First-principles data

DFT-PBEsol predicts that a two-dimensional structure of Sb$_{4}$Se$_{3}$Te$_{3}$ (biaxial strain ε$_{∥}$ = +1.5%) (remark: doubtful) has an E$_{vac}$ − E$_{CBM}$ of 4.51 eV.